DFT results

With r2SCAN meta-GGA, we obtain for In4AlPAs4(100) in I-4m2 (thickness t = 6.3 Å) a calculated Eg (direct) of 1.103 eV. Calculations on HgZn3STe3(11-20) in P3m1 (thickness t = 8.5 Å) with HSE12s yield a calculated Eg (direct) of 2.235 eV. Calculations on AgBi3O4Br2(110) in Amm2 (thickness t = 3.9 Å) with DFT (PBEsol) yield a calculated Eg (direct) of 2.239 eV. Calculations on gallium niobate(110) in I4_1md (thickness t = 9.3 Å) with HSE06 hybrid DFT yield a calculated Eg (direct) of 4.178 eV. With HSE06 hybrid DFT, we obtain for BaI4(100) in P-1 (thickness t = 23.0 Å) a calculated Eg (direct) of 2.414 eV. With HISS+SOC, we obtain for barium titanium oxide(110) in C2/c (thickness t = 15.1 Å) a calculated Eg (direct) of 5.966 eV. When bulk BaTiO3 (tetragonal, P4mm) is measured, the smallest direct gap is 3.05 eV (single crystal, 298 K, from k^2 extrapolation, optical absorption edge). Calculations on Sn2OFBr(110) in Cmme (thickness t = 10.3 Å) with HISS yield a calculated Eg (direct) of 3.288 eV. Calculations on In3Ga3SeTe5 in Cm with rVV10 yield a calculated Eg (direct) of 0.239 eV. With r2SCAN meta-GGA, we obtain for the (11-20) surface of InAl3N4 in R3m (8.0 Å film) a calculated Eg (direct) of 1.588 eV. Calculations on the (100) surface of Al6P5Sb in C2 (11.8 Å film) with HISS yield a calculated Eg (direct) of 1.820 eV. Calculations on ordered W0.5Mo0.5O3 in Pm with HSEsol yield a calculated Eg (direct) of 3.694 eV. Calculations on the (110) surface of Rb4KF5 in I4/m (12.4 Å film) with SCAN+rVV10 yield a calculated Eg (direct) of 5.369 eV. With HSEsol+SOC, we obtain for cadmium(II) sulfide(010) in Pmmn (thickness t = 12.7 Å) a calculated Eg (direct) of 2.375 eV. Experimentally, bulk CdS (P63mc) has a band gap of 2.42 eV (bulk). Calculations on a sheet of InSiTe3 in P-31m (1 layer) with evGW0@r2SCAN yield a calculated Eg (direct) of 2.129 eV. Calculations on B4CO4 in I-4 with GW (G0W0 from r2SCAN) yield a calculated Eg (direct) of 8.011 eV. Calculations on In3NP2 in Cmc2_1 with HISS yield a calculated Eg (direct) of 0.468 eV.